Computed values

With DFT-LDA, we obtain for CaB6 [Pm-3m] (-2.25% uniaxial strain along [001]) a calculated energy band gap of 0.0 eV. When unstrained CaB6 (Pm-3m) is measured, the band gap is 1.0 eV.
Calculations on rhombohedral Be3PbS2Se2 [R3m] with DFT (PBEsol) yield a N(E) within ~0.2 eV of E_F of 0.165 states/eV per atom.
Calculations on orthorhombic BiSc2F9 [Cmmm] (on the lattice of YSc2F9) with DFT (PBEsol) yield a wavenumber of the lowest-lying optical phonon at the Brillouin zone centre (negative if imaginary) of -201.2 cm-1, a mean electronic dielectric constant ε_∞ of 2.425 and a zero-frequency electronic refractive index (directional average) of 1.557.
With DFT-LDA, we obtain for monoclinic BaSrHfZrO6 [P2/m] (at 8 GPa) a calculated minimum direct band gap of 3.434 eV.
With DFT (PBE), we obtain for trigonal InBN2 [P3m1] a calculated minimum direct band gap of 0.792 eV.
With DFT-LDA, we obtain for Cd3ZnTe2Se2 [Cmm2] (+1.5% uniaxial strain along [010]) an average electron effective mass of 0.05 m0.
Calculations on tetragonal Mn6GaGe [P4/mmm] with DFT (PBE) yield a volumetric mass density of 8.030 g cm⁻³, a ⟨d_NN⟩ of 2.517 Å, a cell parameter a of 5.041 Å, a lattice parameter c of 3.841 Å and an average distance from the Ga site to its 12 nearest neighbors of 2.589 Å.
Calculations on an atomically thin sheet of MgBr2 with DFT (PBEsol) yield a cell parameter a of 3.814 Å, a ⟨d_NN⟩ of 2.666 Å and a distance between the outermost atomic planes of 3.007 Å.
With DFT (PBE), we obtain for rhombohedral Ti2PbSnO6 [R-3] (remark: doubtful) an average electron effective mass of 2.23 m0.
With DFT (PBEsol), we obtain for delafossite ScCuO2 [R-3m] (+1.2% uniaxial strain along [0001]) a wavenumber of the lowest-lying optical phonon at the Brillouin zone centre (negative if imaginary) of 135.8 cm-1, a mean electronic dielectric constant ε_∞ of 6.076, a zero-frequency electronic refractive index (directional average) of 2.465 and a birefringence Δn (n_e − n_o) of -0.156.
Calculations on orthorhombic Hg2ZnTe3 [Imm2] (-2.25% uniaxial strain along [100]) with DFT (r2SCAN) (remark: doubtful: the gap is so narrow that the bands may be crossed or inverted) yield a calculated minimum direct band gap of 0.049 eV.
With PET-OMat-S (machine-learned potential), we obtain for monoclinic TiTaPt2Si4 [P2/m] a ΔH_f of -0.5 eV per atom.
With HSE06@PBE, we obtain for rhombohedral BiGaO3 [R-3] a calculated minimum direct band gap of 4.233 eV.
With DFT (PBE), we obtain for tetragonal ordered Ge0.5Si0.5O2 [I-4] (+2.25% biaxial strain in the (001) plane, other dimensions held) a wavenumber of the lowest-lying optical phonon at the Brillouin zone centre (negative if imaginary) of 132.1 cm-1, a mean electronic dielectric constant ε_∞ of 2.422, a zero-frequency electronic refractive index (directional average) of 1.556 and a birefringence Δn (n_e − n_o) of 0.003.
Calculations on an atomically thin sheet of ZrSnSSe3 (+3.6% uniaxial strain along a shortest lattice vector) with vdW-DF-C09 (remark: doubtful) yield a WF of 6.1 eV.
With SevenNet-l3i5 (machine-learned potential), we obtain for trigonal BaSr2O3 [P-3m1] (P-3m1 order with 17% unlike pairs) an energy difference ΔE with respect to the P-3m1 arrangement having 33% dissimilar-atom pairs of -1.169 meV per atom.
With DFT (PBE), we obtain for Cs2AgInCl6 double perovskite [Fm-3m] (+3% biaxial strain in the (001) plane) an average electron effective mass of 0.34 m0.
Calculations on orthorhombic MnNiCl4 [Cmmm] (+2.25% shear strain between [001] and [010]) with DFT (PBE) yield a ⟨d_NN⟩ of 2.426 Å, a shortest Mn–neighbor distance in the first coordination shell of 2.453 Å and a d_max from Mn to its first coordination shell of 2.547 Å.
With hybrid DFT (HSE06), we obtain for an atomically thin sheet of In3GaTe2Se2 (+2% uniaxial strain in its plane, at right angles to a shortest lattice vector) a calculated energy band gap of 2.0 eV.
Calculations on rutile ZnF2 [P42/mnm] with GW (G₀W₀@PBE) yield a calculated minimum direct band gap of 6.875 eV. In the lab, it shows a band gap of 7.0 eV.
Calculations on rocksalt LaAs with rSCAN (remark: without LO-TO splitting) yield a top zone-centre optical mode of 122 cm-1.
Calculations on HfTi4Se10 [P-3m1] (+1.6% biaxial strain in the (0001) plane, other dimensions held) with DFT (PBE) (remark: doubtful: the average over energy may be far from the value at the Fermi level itself, and can even change the other way) yield a N(E) within ~0.4 eV of E_F of 0.286 states/eV per atom.
With DFT (PBE), we obtain for Zr3TaCr2 [Fd-3m] a magnetization M of 0.0 μB/atom.
With vdW-DF-cx, we obtain for monoclinic ordered Si2.5Ge0.5N4 [Pm] (+4.5% biaxial strain in the (001) plane) a calculated minimum direct band gap of 3.397 eV.
With DFT (PBEsol), we obtain for orthorhombic HfNb2TiO8 [Cmm2] (+3% uniaxial strain along [001]) a cell parameter a of 6.657 Å, a b lattice parameter of 6.670 Å, a lattice parameter c of 6.309 Å, a volumetric mass density of 6.404 g cm⁻³, a ⟨d_NN⟩ of 2.020 Å and a shortest Hf–neighbor distance in the first coordination shell of 2.063 Å.
With DFT (PBEsol), we obtain for monoclinic Sn2SO5 [C2/m] (on the lattice of Pb2SO5) an average electron effective mass of 0.58 m0.
Calculations on rhombohedral ordered Ta0.5Nb0.5P [R-3m] (on the lattice of TaNbAs2) with TPSS (remark: doubtful) yield an average electron speed at the Fermi level of 5.066 10⁵ m/s.
Calculations on spinel Si3N4 (-0.5% biaxial strain in the (001) plane) with PET-OMat-S (machine-learned potential) yield a ΔE vs. the undeformed cell of 0.772 meV per atom and an average of the two in-plane principal stresses (tension taken as positive) of -2.959 GPa.
With DFT (PBEsol), we obtain for monoclinic ZrTa3Si8 [Cm] a ΔH_f of -0.5 eV per atom.
With DFT (PBEsol), we obtain for Y2InGaO6 [P-6m2] (+2% uniaxial strain along [11-20], other dimensions held) a ⟨d_NN⟩ of 2.065 Å, a shortest In–neighbor distance in the first coordination shell of 2.091 Å and a d_max from In to its first coordination shell of 2.129 Å.
With DFT (PBEsol), we obtain for monoclinic Cd2SO4 [P2/c] (remark: doubtful: it includes the strain energy of another functional's geometry) a ΔH_f of -1.2 eV per atom.
With DFT-LDA, we obtain for orthorhombic CuO2 [Cmcm] (at 10 GPa) a N(E) within ~0.2 eV of E_F of 0.786 states/eV per atom.